With HSE06, we obtain for a substitutional platinum impurity at the silicon site (PtSi) in low quartz (silicon(IV) oxide) (charge 0, spin 1, about C2 symmetry, nucleus: O with 2 Si at 1.61 to 1.62 Å, 4.22 Å from the atom with the most spin, mean of 2 alike) an isotropic ¹⁷O hyperfine coupling a of -0.41 MHz, an axial ¹⁷O hyperfine coupling b (A∥ = a + 2b) of -1.54 MHz, a quadrupole coupling eQVzz/h of ¹⁷O of -4.82 MHz, a field-gradient asymmetry η of 0.38, a net spin on the atom (in its Voronoi cell) of 0.015 electrons and a net p spin on the atom (in its PAW sphere) of 0.013 electrons.